Computed values

amorphous InGaZnO4 of low density (5.53 g/cm³), Zn atom (bonded to 5 O; 3.82 Å from the defect) at an O vacancy (charge 0; the missing O was bonded to 2 In and 1 Ga; nearest metals In at 1.5 Å, Ga at 1.7 Å, In at 2.5 Å, Zn at 3.2 Å and In at 3.5 Å)
functional: r2SCAN
remark: not checked against measurements; a learned potential made the glass; with the core hole its sign may differ
Zn 1s XPS binding energy shift (initial-state approximation) referenced to the mean of all Zn sites in the defect-free film: -0.20 eV
initial-state ΔBE(Zn 1s) vs. the same atom without the defect: -0.02 eV